At the HSE06 ΔSCF on r2SCAN geometries level, an In atom (with a share of the trapped electrons; neighbours O at 2.12, 2.24, 2.25, 2.34 and 2.36 Å; nearest metal In at 2.87 Å; 3.97 Å from the defect) at interstitial H (charge -1; as a hydroxyl; nearest metals Ga at 2.3 Å, Zn at 2.6 Å, In at 2.7 Å, Ga at 2.7 Å and Ga at 3.0 Å) in a-InGaZnO (In:Ga:Zn = 3:2:1) (remark: not checked against measurements; a learned potential made the glass; it may ionize in a larger cell; metals trap two of the electrons, and in HSE06 such forms are almost never as stable as charge +1; without the cell's charged background, about 0.2 eV higher per unit of positive charge) shows a core-level In 3d binding-energy shift (relative to its element's mean in the defect-free film) of -0.63 eV.
According to r2SCAN+rVV10, the band of the antisymmetric Si-O stretch of O bonded to two Si (one mode per cell) at the reacting site after the step O-H* + SiMe3(OMe) → O-SiMe2(OMe)* + CH4 on amorphous SiO2 surface model (OH coverage = 4.1 nm⁻²) (1.5 nm² per periodic cell) (remark: not checked against measurements; one small patch, and a learned potential made the glass; the product may have lower forms) has an infrared intensity (per cell, field normal to the surface) of 290 km/mol.
At the ωB97M-V/SMD//B3LYP-D4 with no outer waters level, the aqueous conversion of [VO(C2H5O7P2)(OH)(H2O)2]²⁻ (distorted octahedral, doublet, ligand bound by 2 phosphoryl O, protonated at alcohol O and phosphoryl O) to [VO(C2H4O7P2)(H2O)2]²⁻ (trigonal bipyramidal, doublet, ligand bound by 2 phosphoryl O, protonated at alcohol O) (balanced by liquid water; ligand, in any protonation state: 1-hydroxyethane-1,1-diphosphonate) (remark: not checked against measurements) shows a standard Gibbs energy change at 25 °C of 15.0 kJ/mol.
According to r2SCAN+rVV10, the band of the symmetric C-H stretch of CH3 bonded to Ge (one mode per cell) at the reacting site before the step CH3* + H* → CH4(g) (at two bonded surface atoms (Ge-CH3 and Ge-H)) on otherwise H-terminated Si(110) (1.3 nm² per periodic cell) (remark: not checked against measurements) has an infrared intensity (per cell, field normal to the surface) of 3.6 km/mol.
According to LAK on r2SCAN geometries, an O atom (bonded to 3 Ga; 2.75 Å from the defect) at interstitial H (charge +1; as a hydroxyl; nearest metals Ga at 2.3 Å, Ga at 2.4 Å, Ga at 2.7 Å, Ga at 2.7 Å and Ga at 3.0 Å) in am-Ga2O3 (remark: such values missed their lab check; a learned potential made the glass) has a quadrupole coupling C_Q of ¹⁷O of 3.90 MHz.
At the harmonic transition-state theory on RPBE//rev-vdW-DF2 level, the reaction AlCpCl* → AlCl* + (Cp)* on Al/Ru-terminated RuAl(110) shows a log10 of the backward rate constant in s⁻¹ (300 °C, per site at unit coverages) of 8.0.
At the r²SCAN level, the F-43m SiGe host with manganese incorporated at 3.12% of the germanium lattice positions (7.3×10²⁰ cm⁻³) (ordered alloy, periodic dopants in charge state q = 0, undoped lattice parameters from r2SCAN, w/o SOC) (remark: not checked against measurements; its carriers are neither clearly free nor bound; the valence band edge is ill-defined) shows a shift on doping of the lowest level into which the valence band edge splits (majority spin) of -0.401 eV, a spectral weight of the lowest level into which the valence band edge splits (majority spin) of 47 %, a shift on doping of the second-lowest level into which the valence band edge splits (majority spin) of 0.604 eV and a spectral weight of the second-lowest level into which the valence band edge splits (majority spin) of 50 %.
At the HSE06 + one-dimensional multiphonon theory level, Cd on Zr's site in monoclinic ZrO2 (space group P21/c) (net spin 1 μB at charge -1 and 0 μB at charge -2) (remark: one charge is never the lowest (negative U); the carrier changes its orbital on the way; the host also self-traps holes; from an extrapolated curve; near or past the s-wave limit, so it only shows fast capture; such values missed their lab check badly, and real capture can be far faster) shows a direct multiphonon capture cross-section at 300 K (hole capture at charge -2) of 1e-13 cm², a direct multiphonon capture cross-section at 150 K (hole capture at charge -2) of 2.2e-13 cm², a direct multiphonon capture cross-section at 450 K (hole capture at charge -2) of 6.1e-14 cm², a direct multiphonon capture coefficient at 300 K (hole capture at charge -2) of 6.5e-07 cm³/s and an activation energy of the capture cross-section near 300 K (hole capture at charge -2) of -0.03 eV.
At the r2SCAN+rVV10 on rescaled rev-vdW-DF2 geometries level, S absorbed interstitially just under the (111) surface of Pt (2.1 S/nm², most stable site at depth ≤ 2.15 Å) (remark: the same calculation in rev-vdW-DF2 missed its lab check on pure metals) shows an absorption energy (S taken from gaseous H2S minus H2, negative if exothermic) of 0.67 eV and an energy relative to S on the surface of 2.83 eV.
According to r2SCAN+rVV10, single Pb atom on suspended single-layer 1T-HfSe2 with one V_Se in the top face (adsorbed from above) has a Bader charge of Pb of 0.29 e, a shortest Pb-Se distance of 3.02 Å and a shortest Pb-Hf distance of 3.34 Å.
At the HISS level, V_C near the nitrided SiO2/4H-SiC interface on the polar faces (5.8 Å into the 4H-SiC from interface 2, the C face, (000-1), of 4H-SiC against nitrided SiO2, at a site bonded to 4 Si) (remark: one site in one model; shallow levels aren't counted) shows a stable charge with the Fermi level at the VBM of 4H-SiC of 2 e and a stable charge with the Fermi level at the CBM of 4H-SiC of -2 e.
At the r²SCAN level, an In atom (bonded to 6 O; to 5 O without the defect; 3.63 Å from the defect) at an O vacancy (charge +2; the missing O was bonded to 5 Zn; nearest metals Zn at 2.0 Å, Zn at 2.1 Å, Zn at 2.1 Å, Zn at 2.5 Å and Zn at 2.5 Å) in non-crystalline In-Zn oxide of metal composition In:Zn = 1:2 (remark: not checked against measurements; a learned potential made the glass; includes a lasting rearrangement of the glass; without the cell's charged background, about 0.2 eV higher per unit of positive charge; with the core hole its sign may differ) shows an initial-state In 1s binding-energy shift (relative to its element's mean in the defect-free film) of -0.21 eV and an initial-state In 1s binding-energy shift (relative to the same atom without the defect) of -0.43 eV.
According to r2SCAN on HSE06 geometries, a complex of interstitial hydrogen and vanadium on the silicon site in 4H-CSi (4H polytype, charge -2, spin 1, on the quasi-cubic site of Si, about Cs symmetry, nucleus: Si with 4 C at 1.82 to 1.90 Å, 3.11 Å from the atom with the most spin, mean of 2 alike) has a net spin on the atom (in its Voronoi cell) of 0.011 electrons.
At the rev-vdW-DF2 level, an ordered monolayer of the carboxylic acid C13H26O2 (R-COOH → RCOO* + ½ H2, R = dodecyl) on bare CoSi2(111), ending in a Si-Co-Si trilayer (2-molecule cell, 3.28 molecules/nm²) shows a number of gauche bonds in the tails of 0 per cell, a mean number of bonds to the surface of 2 per molecule, a mean bond length from the molecule's O to the surface's Si of 1.83 Å and a bond length from the molecule's O to the surface's Co of 2.00 Å.
According to DD-r2SCAN, interstitial H in wurtzite BeO (space group P63mc) (net spin 0 μB at charge +1 and 1 μB at charge 0, in a metastable form at charge +1) (remark: one charge is never the lowest (negative U); one vibration describes it poorly; the carrier changes its orbital on the way; such barriers missed their lab check, and real ones can be far lower) has a Marcus capture barrier (electron capture at charge +1) of 0.01 eV.
At the TASK level, Sc3OsC4 (space group Immm) (remark: not checked against measurements; the lattice has imaginary phonons at 295 K in one or more functionals) shows a product ρλ of resistivity and mean free path (constant mean free path, along a) of 30.3 ×10⁻¹⁶ Ω m², a product ρλ of resistivity and mean free path (constant mean free path, along b) of 8.55 ×10⁻¹⁶ Ω m², a product ρλ of resistivity and mean free path (constant mean free path, along c) of 61.6 ×10⁻¹⁶ Ω m² and a product ρλ of resistivity and mean free path (constant mean free path, averaged over directions) of 18.1 ×10⁻¹⁶ Ω m².